We ran HSE06 on r2SCAN geometries on a Zn atom (with a share of the trapped electrons; neighbours O at 1.97, 2.04 and 2.12 Å; nearest metal Ga at 2.55 Å; 1.8 Å from the defect) at an O vacancy (charge 0; the missing O was bonded to 2 Ga and 2 Zn; nearest metals Ga at 1.5 Å, Zn at 1.8 Å, Zn at 1.9 Å, Ga at 2.4 Å and Zn at 3.5 Å) in amorphous InGaZnO$_{4}$ quenched at 3 K/ps (remark: such values missed their lab check; a learned potential made the glass) and found that its zinc-67 quadrupolar coupling C_Q is 21.4 MHz and its asymmetry η$_{Q}$ of the quadrupole coupling tensor is 0.65.